{"formula": "the reaction Ru(C6H6)(chd)* + O* → Ru(C6H6)* + cyclo[CH(O)CH2CH2CHCHCH]* on Ru(0001) precovered with 5.0 O per nm²", "case": "1.59 nm² cell, chd: 1,3-cyclohexadiene", "xc": "optB88-vdW//rev-vdW-DF2", "remark": "the same calculation in rev-vdW-DF2 missed its lab check on clean surfaces' barriers; only an estimate, as no saddle converged", "activation energy relative to the separately adsorbed reactants [eV]": 4.32}
{"formula": "Mo(OH)Cl4* + H* → MoCl4* + H2O* on Mo(321)", "xc": "RPBE//rev-vdW-DF2", "remark": "only an estimate, as no saddle converged; the top lies below the separated reactants or products", "activation energy relative to the separately adsorbed reactants [eV]": 0.45}
{"formula": "CH3N(CH3)CH2C(CH3)O* + O* → CH3N(CH3)CH2C(CH2)O* + OH* on Cu(111)", "xc": "r2SCAN+rVV10//rev-vdW-DF2", "remark": "the same calculation in rev-vdW-DF2 missed its lab check; a lower minimum lies just before the saddle", "activation energy relative to the separately adsorbed reactants [eV]": 0.11}
{"formula": "RhCl(CO)2* + Zn* → Rh(CO)2* + ZnCl* on Rh(111)", "xc": "optB88-vdW//rev-vdW-DF2", "remark": "the same calculation in rev-vdW-DF2 missed its lab check; close to its periodic image, so may depend on the cell's size; a lower path, on which other bonds change too, may exist", "activation energy relative to the separately adsorbed reactants [eV]": 0.41}
{"formula": "step from cyclo[CH(O)CHCH2CHCHCH]* and O* (initial state) to cyclo[CCH(O)CHCH2CHCH]* and OH* (final state) on the Ir(211) facet", "xc": "RPBE//rev-vdW-DF2", "activation energy relative to the separately adsorbed reactants [eV]": 1.55}
{"formula": "CCHCH2O* + O* → CCHCHO* + OH* on Co(0001)", "xc": "rev-vdW-DF2", "remark": "this method missed its lab check", "activation energy relative to the separately adsorbed reactants [eV]": 1.11}
{"formula": "the reaction TiNBr3* + H* → TiNBr2* + HBr* on N/Ti-terminated TiN(100)", "xc": "rev-vdW-DF2", "remark": "this method missed its lab check; freeing the products takes more than this barrier; only an estimate, as no saddle converged; a reactant or product has no intact minimum", "activation energy relative to the separately adsorbed reactants [eV]": 1.33}
{"formula": "the reaction NH3* + O* → NH2* + OH* on Si-terminated NbSi2(10-12)", "xc": "r2SCAN+rVV10//rev-vdW-DF2", "remark": "the same calculation in rev-vdW-DF2 missed its lab check; the surface itself rearranges; the barrier may be too low, as DFT didn't follow the whole path", "activation energy relative to the separately adsorbed reactants [eV]": 0.57}
{"formula": "reaction HBr* + O* → OH* + Br* on Si-terminated hexagonal MoSi2(10-11)", "xc": "r2SCAN+rVV10//rev-vdW-DF2", "remark": "the same calculation in rev-vdW-DF2 missed its lab check", "activation energy relative to the separately adsorbed reactants [eV]": 0.19}
{"formula": "TaF2* + H* → TaF* + HF* on the N-terminated ε-TaN(10-11) surface", "xc": "r2SCAN+rVV10//rev-vdW-DF2", "remark": "the same calculation in rev-vdW-DF2 missed its lab check; freeing the products takes more than this barrier; only an estimate, as no saddle converged; a reactant or product has no intact minimum", "activation energy relative to the separately adsorbed reactants [eV]": 3.04}
{"formula": "surface reaction Al(CH3)2Cl2* + Cu* → Al(CH3)Cl2* + Cu(CH3)* on the Al-terminated (001) surface of θ-CuAl2", "xc": "rev-vdW-DF2", "remark": "this method missed its lab check; the surface itself rearranges", "activation energy relative to the separately adsorbed reactants [eV]": 1.00}
{"formula": "the reaction cyclo[CCHCHCHCHCH]* + O* → cyclo[CCHCHCCHCH]* + OH* on W(110)", "xc": "r2SCAN+rVV10//rev-vdW-DF2", "remark": "the same calculation in rev-vdW-DF2 missed its lab check", "activation energy relative to the separately adsorbed reactants [eV]": 1.60}
{"formula": "Zn(C2H5)_ads + H_ads → Zn_ads + C2H6_ads on the (111) surface of nickel", "xc": "RPBE//rev-vdW-DF2", "activation energy relative to the separately adsorbed reactants [eV]": 1.62}